First-principles data

SrGe3Se4 (#6) | r2SCAN and r2SCAN+rVV10 | high-frequency dielectric constant 12.2 | ionic dielectric constant 13.8 | real part of the refractive index 3.49 | double refraction 0.662 | below-bandgap Fresnel reflectance 0.308 | electronic polarisability 37.1 Å³ per formula unit
MoBr3 (P63/mcm) | r2SCAN+U+rVV10 and HSE06 | high-frequency dielectric constant 4.24 | ionic dielectric constant 0.90 | real part of the refractive index 2.06 | double refraction 0.468 | below-bandgap Fresnel reflectance 0.120 | electronic polarisability 14.8 Å³ per formula unit
NH4CdBr3 (#62) | r2SCAN and r2SCAN+rVV10 (remark: has imaginary modes) | high-frequency dielectric constant 3.48 | real part of the refractive index 1.86 | double refraction 0.086 | below-bandgap Fresnel reflectance 0.091 | electronic polarisability 16.4 Å³ per formula unit | highest infrared-active longitudinal optical mode frequency 3443 cm^-1
FeVF6 (#148) | r2SCAN+U and HSE06 | high-frequency dielectric constant 2.68 | ionic dielectric constant 4.82 | real part of the refractive index 1.64 | double refraction 0.024 | below-bandgap Fresnel reflectance 0.058 | electronic polarisability 8.57 Å³ per formula unit